Computed values

bare Mo(110), reacted WCl5 (split into ClW (on Mo) and 4 × Cl (on Mo)), coverage 0.89 per nm² by r2SCAN on r2SCAN+rVV10 geometries (remark: other products may be lower) => work function of the adsorbate-covered surface 4.97 eV